r2SCAN meta-GGA predicts that SnAl₂CdO₆ (P6̄m2) has a volume of 12.3 Å³/atom.